hexagonal SiC (P6<sub>3</sub>mc, no. 186), interstitial Li at the Si core of the vacancy-type Frank partial dislocation, 4H polytype, Burgers vector 1/4[0001], line along ⟨11-20⟩, fault plane (0001), lowest core structure found, one defect per 12.3 Å of line | HSE06 on r2SCAN geometries (remark: the same calculation in r2SCAN missed its lab check in Si; the clean core has a lower form, which was corrected for) | defect–dislocation interaction energy at defect charge q = +1, with attraction counted as positive 1.38 eV
cubic Si (Fd-3m, no. 227), oxygen replacing silicon at the Shockley partial of 90° character, Burgers vector 1/6⟨112⟩, line along ⟨110⟩, glide plane (111), core structure: glide set, with the single-period reconstruction, one defect per 15.4 Å of line | r2SCAN (remark: this method missed its lab check) | dislocation binding energy for a Fermi level 0.08 eV above the valence band maximum, positive if attractive 2.55 eV | dislocation binding energy for a Fermi level 0.59 eV above the valence band maximum, positive if attractive 2.51 eV
Pt (Fm-3m), In on Pt's site at the 1/2⟨110⟩ 60° dislocation, Burgers vector 1/2⟨110⟩, line along ⟨110⟩, glide plane (111), one defect per 8.3 Å of line | r2SCAN on PBEsol geometries (remark: this method missed its lab check in other metals) | defect–dislocation interaction energy, with attraction counted as positive 0.39 eV
hexagonal GaN (P6<sub>3</sub>mc, no. 186), As_N at an a-type edge threading dislocation, Burgers vector 1/3⟨11-20⟩, line along [0001], glide plane (1-100), core structure: 8 ring, one defect per 10.4 Å of line | HSE06 on r2SCAN geometries (remark: the same calculation in r2SCAN missed its lab check in Si; the clean core has a lower form, which was corrected for; the core shifts or is rebuilt, so it depends on the defects' spacing) | dislocation binding energy for a Fermi level 0.65 eV above the valence band maximum, positive if attractive 5.31 eV | dislocation binding energy for a Fermi level 2.84 eV above the valence band maximum, positive if attractive 4.23 eV